Computed values

DFT-r2SCAN gives W5Si3 [I4/mcm] (W5Si3-type, uniaxial tension along [001], other stress components relaxed) (remark: past the first instability in r2SCAN) a transverse strain (along [100], at 22.5% tensile strain) of -4.4 %, a transverse strain (along [100], at 25% tensile strain) of -4.7 %, a transverse strain (along [100], at 27.5% tensile strain) of -5.0 %, a transverse strain (along [100], at 30% tensile strain) of -5.3 %, a transverse strain (along [100], at 32.5% tensile strain) of -5.6 % and a transverse strain (along [100], at 35% tensile strain) of -5.8 %.
DFT-r2SCAN gives TiAl [P4/mmm] (L1_0, uniaxial tensile stress along [100] with the remaining stress components relaxed to zero) (remark: run without spin, though a magnetic state lies lower at the highest stress; past the first instability in r2SCAN) a transverse strain (along [010], at 15% tensile strain) of 0.0 % and a transverse strain (along [010], at 17.5% tensile strain) of 2.1 %.
DFT-PBEsol gives Co [P6_3/mmc] (under uniaxial tension along [10-10], all other stress components relaxed) a transverse strain (perpendicular to the load and to [-12-10], at 1% tensile strain) of -0.2 %, a transverse strain (perpendicular to the load and to [-12-10], at 2.5% tensile strain) of -0.4 %, a transverse strain (perpendicular to the load and to [-12-10], at 5% tensile strain) of -0.9 %, a transverse strain (perpendicular to the load and to [-12-10], at 7.5% tensile strain) of -1.5 % and a transverse strain (perpendicular to the load and to [-12-10], at 10% tensile strain) of -2.2 %.
DFT-r2SCAN predicts that Ni3Si [Pm-3m] (L1_2 phase, under uniaxial tensile stress along [100]) (remark: run without spin, though a magnetic state lies lower at the highest stress; past the first instability in r2SCAN) has a transverse strain (perpendicular to the load and to [010], at 20% tensile strain) of -4.0 %, a transverse strain (perpendicular to the load and to [010], at 22.5% tensile strain) of -4.3 %, a transverse strain (perpendicular to the load and to [010], at 25% tensile strain) of -4.6 %, a transverse strain (perpendicular to the load and to [010], at 27.5% tensile strain) of -4.9 %, a transverse strain (perpendicular to the load and to [010], at 30% tensile strain) of -5.1 % and a transverse strain (perpendicular to the load and to [010], at 32.5% tensile strain) of -5.4 %.
DFT-r2SCAN gives TaN [P-6m2] (WC-type, uniaxial tension along [2-1-13], other stress components relaxed) (remark: past the first instability in r2SCAN) a transverse strain (along [01-10], at 15% tensile strain) of -2.4 %, a transverse strain (along [01-10], at 17.5% tensile strain) of -2.8 %, a transverse strain (along [01-10], at 20% tensile strain) of -3.2 % and a transverse strain (along [01-10], at 22.5% tensile strain) of -3.7 %.
DFT-r2SCAN gives SnO2 [P4_2/mnm] (rutile-type, pulled along [110] with all other stress components at zero) a transverse strain (perpendicular to the load and to [001], at 1% tensile strain) of 0.1 %, a transverse strain (perpendicular to the load and to [001], at 2.5% tensile strain) of 0.3 %, a transverse strain (perpendicular to the load and to [001], at 5% tensile strain) of 0.6 % and a transverse strain (perpendicular to the load and to [001], at 7.5% tensile strain) of 0.9 %.
DFT-r2SCAN gives ordered Sc-for-Cu substitution (1 per 16 Cu sites) in Cu [Fm-3m] (neutral Im-3m Cu15Sc cell, [110] uniaxial tensile loading, all other stresses relaxed to zero) a transverse strain (perpendicular to the load and to [001], at 1% tensile strain) of 0.2 %, a transverse strain (perpendicular to the load and to [001], at 2.5% tensile strain) of 0.5 %, a transverse strain (perpendicular to the load and to [001], at 3.8% tensile strain) of 0.7 %, a transverse strain (perpendicular to the load and to [001], at 4.4% tensile strain) of 0.9 %, a transverse strain (perpendicular to the load and to [001], at 5% tensile strain) of 1.1 % and a transverse strain (perpendicular to the load and to [001], at 6.2% tensile strain) of 1.5 %.
DFT-r2SCAN gives PtAl2 [Fm-3m] (fluorite-type structure, under a constant hydrostatic pressure of 4 GPa, in tension along [100], other stresses relaxed, stress and strain counted from the hydrostatic state) (remark: past the first instability in r2SCAN) a transverse strain (perpendicular to the load and to [010], at 55% tensile strain) of -13.2 %, a transverse strain (perpendicular to the load and to [010], at 57.5% tensile strain) of -13.5 %, a transverse strain (perpendicular to the load and to [010], at 60% tensile strain) of -13.8 % and a transverse strain (perpendicular to the load and to [010], at 62.5% tensile strain) of -14.1 %.
r²SCAN+rVV10 predicts that GaS [P6_3/mmc] (β-GaS prototype, stretched along [0001] with all other strains free to relax) (remark: the structure may change to another form before the highest stress) has a transverse strain (along [2-1-10], at 10% tensile strain) of -0.2 % and a transverse strain (along [2-1-10], at 12.5% tensile strain) of -0.2 %.
DFT-r2SCAN gives AlAs [F-43m] (under uniaxial tension along [211], all other stress components relaxed) a transverse strain (perpendicular to the load and to [01-1], at 15% tensile strain) of -2.8 %, a transverse strain (perpendicular to the load and to [01-1], at 17.5% tensile strain) of -3.2 %, a transverse strain (perpendicular to the load and to [01-1], at 20% tensile strain) of -3.5 % and a transverse strain (perpendicular to the load and to [01-1], at 22.5% tensile strain) of -3.9 %.
DFT-r2SCAN predicts that NbAl3 [I4/mmm] (D0₂₂ type, tensile loading along [001] superimposed on 4 GPa hydrostatic pressure held fixed, remaining stresses relaxed, stress and strain referred to the pressurized reference state) has a transverse strain (perpendicular to the load and to [100], at 1% tensile strain) of -0.1 %, a transverse strain (perpendicular to the load and to [100], at 2.5% tensile strain) of -0.3 %, a transverse strain (perpendicular to the load and to [100], at 5% tensile strain) of -0.6 %, a transverse strain (perpendicular to the load and to [100], at 7.5% tensile strain) of -0.8 %, a transverse strain (perpendicular to the load and to [100], at 10% tensile strain) of -1.0 % and a transverse strain (perpendicular to the load and to [100], at 12.5% tensile strain) of -1.2 %.
DFT-r2SCAN predicts that ordered In-for-Mo substitution (1 per 16 Mo sites) in Mo [Im-3m] (Mo15In cell in Pm-3m, no net charge, uniaxial-stress tension in [100], other stress components zero) has a transverse strain (perpendicular to the load and to [010], at 12.5% tensile strain) of -3.7 % and a transverse strain (perpendicular to the load and to [010], at 15% tensile strain) of -4.6 %.
DFT-r2SCAN gives BAs [F-43m] (pulled along [100] under a steady isostatic pressure of 8 GPa, otherwise free to deform, stress and strain zeroed after pressurization) a transverse strain (perpendicular to the load and to [010], at 30% tensile strain) of -2.6 %, a transverse strain (perpendicular to the load and to [010], at 32.5% tensile strain) of -3.0 %, a transverse strain (perpendicular to the load and to [010], at 35% tensile strain) of -3.5 % and a transverse strain (perpendicular to the load and to [010], at 37.5% tensile strain) of -4.4 %.
DFT-r2SCAN predicts that RhAl [Pm-3m] (under uniaxial tension along [111], all other stress components relaxed) has a transverse strain (perpendicular to the load and to [1-10], at 1% tensile strain) of -0.3 %, a transverse strain (perpendicular to the load and to [1-10], at 2.5% tensile strain) of -0.6 %, a transverse strain (perpendicular to the load and to [1-10], at 5% tensile strain) of -1.3 %, a transverse strain (perpendicular to the load and to [1-10], at 7.5% tensile strain) of -1.9 %, a transverse strain (perpendicular to the load and to [1-10], at 10% tensile strain) of -2.5 % and a transverse strain (perpendicular to the load and to [1-10], at 12.5% tensile strain) of -3.1 %.
DFT-r2SCAN predicts that an ordered alloy with C on 1 of 8 N sites in TiN [Fm-3m] (neutral Ti8N7C cell of symmetry Fm-3m, in tension along [100], other stresses relaxed) has a transverse strain (perpendicular to the load and to [010], at 1% tensile strain) of -0.2 %, a transverse strain (perpendicular to the load and to [010], at 2.5% tensile strain) of -0.4 %, a transverse strain (perpendicular to the load and to [010], at 5% tensile strain) of -0.8 %, a transverse strain (perpendicular to the load and to [010], at 7.5% tensile strain) of -1.2 %, a transverse strain (perpendicular to the load and to [010], at 10% tensile strain) of -1.5 % and a transverse strain (perpendicular to the load and to [010], at 12.5% tensile strain) of -1.9 %.
DFT-r2SCAN predicts that ZrN [Fm-3m] (pulled along [100] under a steady isostatic pressure of 4 GPa, otherwise free to deform, stress and strain zeroed after pressurization) (remark: past the first instability in r2SCAN) has a transverse strain (perpendicular to the load and to [010], at 10% tensile strain) of -1.4 %, a transverse strain (perpendicular to the load and to [010], at 12.5% tensile strain) of -1.7 %, a transverse strain (perpendicular to the load and to [010], at 15% tensile strain) of -2.1 % and a transverse strain (perpendicular to the load and to [010], at 17.5% tensile strain) of -2.4 %.
DFT-r2SCAN gives Al3Sc [Pm-3m] (L12, [111] uniaxial compression, all other stresses zero) a transverse strain (along [1-10], at 12% compressive strain) of 3.2 %.
DFT-r2SCAN predicts that GaSb [F-43m] (in tension along [110], other stresses relaxed) has a transverse strain (along [001], at 1% tensile strain) of -0.4 %, a transverse strain (along [001], at 2.5% tensile strain) of -1.0 %, a transverse strain (along [001], at 5% tensile strain) of -2.2 %, a transverse strain (along [001], at 7.5% tensile strain) of -3.3 %, a transverse strain (along [001], at 10% tensile strain) of -4.5 % and a transverse strain (along [001], at 12.5% tensile strain) of -5.7 %.
DFT-r2SCAN predicts that Ag [Fm-3m] (under uniaxial tension along [100], all other stress components relaxed) (remark: past the first instability in r2SCAN) has a transverse strain (along [010], at 27.5% tensile strain) of -6.1 %, a transverse strain (along [010], at 30% tensile strain) of -6.2 %, a transverse strain (along [010], at 32.5% tensile strain) of -6.4 %, a transverse strain (along [010], at 35% tensile strain) of -6.6 %, a transverse strain (along [010], at 37.5% tensile strain) of -6.7 % and a transverse strain (along [010], at 40% tensile strain) of -6.8 %.
DFT-r2SCAN predicts that TaAl3 [I4/mmm] (D0₂₂ type, tensile loading along [100] superimposed on 4 GPa hydrostatic pressure held fixed, remaining stresses relaxed, stress and strain referred to the pressurized reference state) (remark: past the first instability in r2SCAN) has a transverse strain (perpendicular to the load and to [010], at 13.8% tensile strain) of -0.1 %, a transverse strain (perpendicular to the load and to [010], at 14.6% tensile strain) of 0.1 %, a transverse strain (perpendicular to the load and to [010], at 15% tensile strain) of 0.3 %, a transverse strain (perpendicular to the load and to [010], at 15.6% tensile strain) of 0.7 %, a transverse strain (perpendicular to the load and to [010], at 16.2% tensile strain) of 1.8 % and a transverse strain (perpendicular to the load and to [010], at 17.5% tensile strain) of 6.8 %.
DFT-r2SCAN gives Nb [Im-3m] (under uniaxial tension along [111], all other stress components relaxed) (remark: past the first instability in r2SCAN) a transverse strain (perpendicular to the load and to [1-10], at 30% tensile strain) of -7.6 %, a transverse strain (perpendicular to the load and to [1-10], at 32.5% tensile strain) of -8.0 %, a transverse strain (perpendicular to the load and to [1-10], at 35% tensile strain) of -8.4 %, a transverse strain (perpendicular to the load and to [1-10], at 36.4% tensile strain) of -8.7 %, a transverse strain (perpendicular to the load and to [1-10], at 37.5% tensile strain) of -9.0 % and a transverse strain (perpendicular to the load and to [1-10], at 40% tensile strain) of -9.6 %.
DFT-r2SCAN predicts that VAl3 [I4/mmm] (D0₂₂-type, tensile strain along [001] with all other stress components relaxed) (remark: run without spin, though a magnetic state lies lower at the highest stress) has a transverse strain (along [100], at 1% tensile strain) of -0.1 %, a transverse strain (along [100], at 2.5% tensile strain) of -0.3 %, a transverse strain (along [100], at 5% tensile strain) of -0.6 %, a transverse strain (along [100], at 7.5% tensile strain) of -0.8 %, a transverse strain (along [100], at 10% tensile strain) of -0.9 % and a transverse strain (along [100], at 12.5% tensile strain) of -1.0 %.
DFT-r2SCAN predicts that AlN [F-43m] (under uniaxial tension along [110], all other stress components relaxed) has a transverse strain (perpendicular to the load and to [001], at 15% tensile strain) of 2.5 %, a transverse strain (perpendicular to the load and to [001], at 17.5% tensile strain) of 2.7 %, a transverse strain (perpendicular to the load and to [001], at 18.6% tensile strain) of 2.7 % and a transverse strain (perpendicular to the load and to [001], at 20% tensile strain) of 2.6 %.
DFT-r2SCAN predicts that VN [Fm-3m] (in tension along [111], other stresses relaxed) (remark: in r2SCAN the structure is unstable, or nearly so, even before it's strained) has a transverse strain (perpendicular to the load and to [1-10], at 45% tensile strain) of -8.8 %, a transverse strain (perpendicular to the load and to [1-10], at 47.5% tensile strain) of -9.2 %, a transverse strain (perpendicular to the load and to [1-10], at 50% tensile strain) of -9.4 %, a transverse strain (perpendicular to the load and to [1-10], at 52.5% tensile strain) of -9.6 %, a transverse strain (perpendicular to the load and to [1-10], at 55% tensile strain) of -9.8 % and a transverse strain (perpendicular to the load and to [1-10], at 57.5% tensile strain) of -10.0 %.
DFT-r2SCAN predicts that SiO2 [P4_2/mnm] (rutile-type, pulled along [110] with all other stress components at zero) (remark: past the first instability in r2SCAN) has a transverse strain (perpendicular to the load and to [001], at 5% tensile strain) of 0.5 %, a transverse strain (perpendicular to the load and to [001], at 7.5% tensile strain) of 0.9 %, a transverse strain (perpendicular to the load and to [001], at 10% tensile strain) of 1.3 %, a transverse strain (perpendicular to the load and to [001], at 12.5% tensile strain) of 1.9 %, a transverse strain (perpendicular to the load and to [001], at 15% tensile strain) of 2.5 % and a transverse strain (perpendicular to the load and to [001], at 17.5% tensile strain) of 3.1 %.
DFT-r2SCAN predicts that ZnO [P6_3mc] (hexagonal wurtzite, hydrostatic pressure held at 8 GPa, stretched along [2-1-10], other stresses kept at their hydrostatic values, stress and strain zeroed after pressurization) has a transverse strain (perpendicular to the load and to [0001], at 1% tensile strain) of -0.6 %, a transverse strain (perpendicular to the load and to [0001], at 2.5% tensile strain) of -1.4 %, a transverse strain (perpendicular to the load and to [0001], at 5% tensile strain) of -2.8 %, a transverse strain (perpendicular to the load and to [0001], at 7.5% tensile strain) of -4.3 %, a transverse strain (perpendicular to the load and to [0001], at 10% tensile strain) of -6.0 % and a transverse strain (perpendicular to the load and to [0001], at 12.5% tensile strain) of -7.8 %.